formula  system  functional  remark  log10 of the net rate per site in s⁻¹, ignoring competing reactions (150 °C)  log10 of the net rate per site in s⁻¹, ignoring competing reactions (250 °C)  log10 of the net rate per site in s⁻¹, ignoring competing reactions (350 °C)  log10 of the net rate per site in s⁻¹, ignoring competing reactions (450 °C)
a-SiO2 (4.1 OH/nm²)  reaction O-H* + SiH(NMe2)3 → O-Si(NMe2)3* + H2 (SiH(NMe2)3 = tris(dimethylamino)silane), 1.45 nm² slab cell, gas phase at 10 Pa  transition-state theory on rev-vdW-DF2//r²SCAN+rVV10  this method missed its lab check on sticking probabilities; one patch of a glass that a learned potential made; the slab has a lower form; with estimated vibrations  -7.8  -7.0  -6.4  -6.0